We ran PET-OMat-S (machine-learned potential) on Ta3Ru2Al3 [Pmm2] and found that its formation energy is -0.33 eV atom⁻¹.
We ran SevenNet-l3i5 (machine-learned potential) on Li2PdO2 [Immm] and found that its formation energy is -1.35 eV atom⁻¹.
We ran PET-OMat-S+D3(BJ) (machine-learned potential) on Hf2P2S [P-3m1] and found that its formation energy is -0.92 eV atom⁻¹.
We ran DFT (PBE) on LaFe9P5 [P63/mmc] and found that its formation energy is -0.62 eV atom⁻¹.
When Cu2MgSiS4 [P-3m1] is calculated with DFT (PBE), the formation energy is -0.37 eV atom⁻¹.
When scandium orthotantalate (ScTaO4) [Cmc21] is calculated with DFT-LDA (remark: doubtful: it includes the strain energy of another functional's geometry), the formation energy is -3.40 eV atom⁻¹.
When Ti2PbSnO6 [Pmm2] is calculated with SevenNet-l3i5 (machine-learned potential), the formation energy is -1.70 eV atom⁻¹.
When scandium(III) oxide (Sc2O3) [Fdd2] is calculated with DFT (PBEsol), the formation energy is -3.52 eV atom⁻¹. In the lab, Sc2O3 (Ia-3) shows a formation enthalpy of -1909.9 kJ/mol (298 K).